{"formula": "m-ZrO2 (-111) slab in vacuum (P21/c, 6 cation layers)", "case": "with 2 H2O taken up on each face, doped with 1 Ge for Zr per 44 Å² cell, dopants in the outermost cation layer", "xc": "PBEsol on r2SCAN+rVV10 geometries", "remark": "not checked against measurements", "solution energy (rutile GeO2 consumed, monoclinic ZrO2 formed) [eV per Ge]": 0.443}
{"formula": "self-supporting (101)-cut sheet of tetragonal anatase (I41/amd) TiO2 made up of 6 layers of cations", "case": "p(2×1), clean surfaces, 1 Ge on Ti sites per 39 Å², dopants in the top cation layer", "xc": "PBEsol on r2SCAN+rVV10 geometries", "remark": "not checked against measurements", "solution energy (taking up rutile GeO2 and giving off rutile TiO2) [eV per Ge]": 0.411, "change in vacuum-level offset upon doping (face nearer the dopants minus far face) [eV]": 0.10}